DFT results

rhombohedral HgKAs₃O₆ (R3) by MACE-MPA-0 (machine-learned potential) → lowest zone-center optical phonon frequency (negative if imaginary) 48.89 cm-1
NbSe2, sheet, +1% biaxial strain in its plane by PBE → lowest zone-center optical phonon frequency (negative if imaginary) 122.1 cm-1
tetragonal HfZrO₄ (I4̄m2), (001)-plane biaxial strain: +3%, cell clamped out of plane by PBEsol → lowest zone-center optical phonon frequency (negative if imaginary) 116.1 cm-1, one-third of the trace of the high-frequency dielectric tensor 4.325, orientationally averaged refractive index in the long-wavelength limit 2.080, Δn (n_e − n_o) -0.019
antiperovskite InLa₃N, biaxial ε_∥ = -3%, (001) plane by r2SCAN → lowest zone-center optical phonon frequency (negative if imaginary) 76.16 cm-1
cubic zinc sulphide, biaxial ε_∥ = +2.4%, (001) plane by PBEsol → lowest zone-center optical phonon frequency (negative if imaginary) 266.9 cm-1, one-third of the trace of the high-frequency dielectric tensor 6.096, orientationally averaged refractive index in the long-wavelength limit 2.469 [expt.: unstrained ZnS (sphalerite, F-43m): electronic permittivity = 5.2; unstrained ZnS (β, cubic, F-43m): refractive index = 2.368 (single crystal, at 589 nm)]
tetragonal ZnAgZrC₂ (I4̄m2), biaxial ε_∥ = -2.4%, (001) plane by PET-OMAD-S (machine-learned potential) → lowest zone-center optical phonon frequency (negative if imaginary) 64.52 cm-1
Li2Cu (R3m) by PET-OMAD-S (machine-learned potential) → lowest zone-center optical phonon frequency (negative if imaginary) 113.7 cm-1
monoclinic TaLi₂SbO₆ (C2/m) by PBE+U → lowest zone-center optical phonon frequency (negative if imaginary) 18.30 cm-1
rhombohedral ZnCa₃O₄ (R3̄m) by rigid-ion Morse (force field) → lowest zone-center optical phonon frequency (negative if imaginary) 58.79 cm-1
orthorhombic PZT 50/50 (Pb₂ZrTiO₆) (Pmm2), biaxial ε_∥ = -0.5%, (001) plane by r2SCAN → lowest zone-center optical phonon frequency (negative if imaginary) 44.13 cm-1
Ca2CuO2Br2, sheet, +1.6% biaxial strain in its plane by LDA → lowest zone-center optical phonon frequency (negative if imaginary) 58.20 cm-1
rhombohedral cesium hexafluoroarsenate (CsAsF₆) (R3̄), in the CsSbF₆ lattice by PBEsol (remark: doubtful) → lowest zone-center optical phonon frequency (negative if imaginary) 55.50 cm-1